When a nearest-neighbor N_O–Sc_Hf pair in o-HfO2 (Pca21) (charge +1, spin 1/2, on the O site with 3 Hf at a mean 2.10 Å, about C1 symmetry, nucleus: Hf with 6 O at 2.04 to 2.21 Å and 1 N at 2.19 Å, 2.19 Å from the atom with the most spin) is calculated with DD-PBE0 on HSE06 geometries (remark: the electron may be partly the host's own; the isotropic part lacks core polarization), the ¹⁷⁷Hf Fermi contact hyperfine interaction is -15.5 MHz and the ¹⁷⁷Hf dipolar HFC A_dip (A∥ = A_iso + 2A_dip) is -0.32 MHz.